Computed values

Compound, System, Functional, Remark, "Molecular E_ads, negative for exothermic adsorption [eV]"
amorphous Al2O3 with 7.2 OH per nm², "bis(ethylcyclopentadienyl)ruthenium adsorbed on a full inhibitor layer of acetylacetone (enol) (bound by Hacac + OH* → C5H7O2* + H2O; 3.6 per nm²), less one molecule per cell,, 1.11 nm² cell", r²SCAN+rVV10, not checked against measurements; one patch of a glass that a learned potential made; the slab has a lower form, -0.76